Compound & Functional & Remark & Jump rate per path over the step edge to the lower terrace at 25 °C [s⁻¹] & Jump rate per path over the step edge to the lower terrace at 100 °C [s⁻¹] & Jump rate per path over the step edge to the lower terrace at 250 °C [s⁻¹] & Jump rate per path over the step edge to the lower terrace at 400 °C [s⁻¹] \\
\hline
single adsorbed Ru atom at a B step on Ru(0001) with a triangular microfacet and an ordered Cu in every third edge site & transition-state theory on PBEsol & the same calculation in r2SCAN+rVV10 missed its lab check on barriers; functionals disagree on its spin; the added element's arrangement is assumed & 0.039 & 24 & 35000 & 2e+06 \\
a single Rh adatom at a B step (with a triangular microfacet) of Cu(111) & transition-state theory on PBEsol with r²SCAN+rVV10's prefactor & the same calculation in r2SCAN+rVV10 missed its lab check on barriers; the adatom is metastable, as it's lower once it enters or rearranges the surface & 6.6e-06 & 0.022 & 230 & 39000 \\
a single Co adatom at an A step (with a square microfacet) of Co(0001) & transition-state theory on r²SCAN+rVV10 with RPBE's prefactor & this method missed its lab check on barriers & 0.68 & 240 & 190000 & 7.8e+06 \\
Ir/Ir(111), single adatom at a B-type step with alternating Ir and W edge atoms & transition-state theory on PBEsol with r²SCAN+rVV10's prefactor & the same calculation in r2SCAN+rVV10 missed its lab check on barriers; the added element's arrangement is assumed & 2.2e+06 & 3.3e+07 & 7.4e+08 & 4.2e+09 \\
single Rh adatom at an A-type step on Rh(111) with Mg in every other edge site & transition-state theory on RPBE with PBEsol's prefactor & the same calculation in r2SCAN+rVV10 missed its lab check on barriers; the adatom is metastable, as it's lower once it enters or rearranges the surface; the added element's arrangement is assumed & 4.3e-05 & 0.10 & 710 & 97000 \\
a single Mg adatom at a close-packed step of Mo(110) & transition-state theory on RPBE with r²SCAN+rVV10's prefactor & the same calculation in r2SCAN+rVV10 missed its lab check on barriers & 6000 & 360000 & 3.9e+07 & 5.2e+08 \\
single Ag adatom at a close-packed step of W(110) & transition-state theory on RPBE with r²SCAN+rVV10's prefactor & the same calculation in r2SCAN+rVV10 missed its lab check on barriers & 1.2e+07 & 1.1e+08 & 1.2e+09 & 4.9e+09 \\
a single Al adatom at a B step (with a triangular microfacet), with In in every second site of its edge, of Al(111) & transition-state theory on PBEsol with r²SCAN+rVV10's prefactor & the same calculation in r2SCAN+rVV10 missed its lab check on barriers; the adatom is metastable, as it's lower once it enters or rearranges the surface; the added element's arrangement is assumed & 2700 & 170000 & 2e+07 & 2.8e+08 \\